{"compound": "orthorhombic SrMg4In", "space_group": "Pmma, no. 51", "method": "r2SCAN", "interband ε2 (3 eV)": 6.5, "interband ε2 (5 eV)": 1.9}
{"compound": "tetragonal TaRuPt2", "space_group": "P4/mmm, no. 123", "method": "r2SCAN", "interband ε2 (0.5 eV)": 16, "interband ε2 (0.75 eV)": 31, "interband ε2 (1 eV)": 38, "interband ε2 (1.25 eV)": 35, "interband ε2 (1.5 eV)": 27, "interband ε2 (2 eV)": 43}
{"compound": "hexagonal Y2Ni3Ga", "space_group": "P63/mmc, no. 194", "method": "r2SCAN", "interband ε2 (0.5 eV)": 43, "interband ε2 (0.75 eV)": 41, "interband ε2 (1 eV)": 38, "interband ε2 (1.25 eV)": 34, "interband ε2 (1.5 eV)": 28, "interband ε2 (2 eV)": 27}
{"compound": "tetragonal Ca2Zn3Al4Sn", "space_group": "P-4m2, no. 115", "method": "r2SCAN", "interband ε2 (0.5 eV)": 32, "interband ε2 (0.75 eV)": 25, "interband ε2 (1 eV)": 26, "interband ε2 (1.25 eV)": 19, "interband ε2 (1.5 eV)": 23, "interband ε2 (2 eV)": 34}
{"compound": "orthorhombic YSc5Rh6", "space_group": "Cmmm, no. 65", "method": "r2SCAN", "interband ε2 (0.5 eV)": 87, "interband ε2 (0.75 eV)": 51, "interband ε2 (1 eV)": 35, "interband ε2 (1.25 eV)": 24, "interband ε2 (1.5 eV)": 16, "interband ε2 (2 eV)": 11}
{"compound": "PrNi2Sb2", "space_group": "I4/mmm", "method": "r2SCAN", "interband ε2 (0.5 eV)": 27, "interband ε2 (0.75 eV)": 32, "interband ε2 (1 eV)": 27, "interband ε2 (1.25 eV)": 23, "interband ε2 (1.5 eV)": 19, "interband ε2 (2 eV)": 16}
{"compound": "trigonal CaScNi2P2", "space_group": "P-3m1, no. 164", "method": "r2SCAN", "interband ε2 (3 eV)": 7.4, "interband ε2 (5 eV)": 8.0}
{"compound": "cubic ScCo4Sn", "space_group": "F-43m, no. 216", "method": "r2SCAN", "interband ε2 (3 eV)": 15, "interband ε2 (5 eV)": 8.6}